Calculated properties

P-4m2 phase of InAlP₂ in which germanium substitutes for 12.5% of the aluminum atoms (1.4×10²¹ dopants per cm³), ordered alloy, periodically repeated neutral dopants, lattice constants fixed at the undoped r2SCAN values, no SOC
functional: TASK on r²SCAN geometries
remark: not checked against measurements
energy of the conduction valley at 0.21 of the way from Γ to Z relative to the band edge (undoped host): 0.113 eV
change on doping in the energy of the conduction valley at 0.21 of the way from Γ to Z relative to the band edge: -0.076 eV
energy of the conduction valley at R relative to the band edge (undoped host): 0.117 eV
change on doping in the energy of the conduction valley at R relative to the band edge: 0.021 eV

InAlP₂ in space group P-4m2 doped to 6.8×10²⁰ cm⁻³ with Se on the P sublattice (3.12% of sites), ordered alloy, periodically repeated neutral dopants, lattice constants fixed at the undoped r2SCAN values, no SOC
functional: LAK on r²SCAN geometries
remark: not checked against measurements
energy of the conduction valley at 0.21 of the way from Γ to Z relative to the band edge (undoped host): 0.137 eV
change on doping in the energy of the conduction valley at 0.21 of the way from Γ to Z relative to the band edge: 0.002 eV
energy of the conduction valley at R relative to the band edge (undoped host): 0.323 eV
change on doping in the energy of the conduction valley at R relative to the band edge: -0.038 eV